Computed values

Q: What does r²SCAN+rVV10 give for an isolated slab with 6 metal-atom layers built from bulk ferroelectric Pca21 HfO₂ in the (100) orientation (polar axis c, 1×2 cell, bare, doped with 1 Mg for Hf and 1 O vacancy per 51 Å² cell, dopants in the middle layers) (remark: not checked against measurements; the doped film is only metastable; includes a rearrangement of a face)?
A: The solution energy (taking up rock-salt MgO and giving off monoclinic HfO2) is 1.693 eV per Mg and the magnitude of the change on doping in the vacuum-level step is 0.23 eV.

Task: estimate the PBEsol on r²SCAN+rVV10 geometries result for a free-standing (110) film of 6 cation layers cut from rutile (P42/mnm) TiO2 (2×1 cell, bare, doped with 1 Mg for Ti and 1 O vacancy per 38 Å² cell, dopants in the outermost cation layer) (remark: not checked against measurements).
Answer: solution energy (taking up rock-salt MgO and giving off rutile TiO2) 1.045 eV per Mg and change on doping in the vacuum-level step (face near the dopants minus far face) -0.55 eV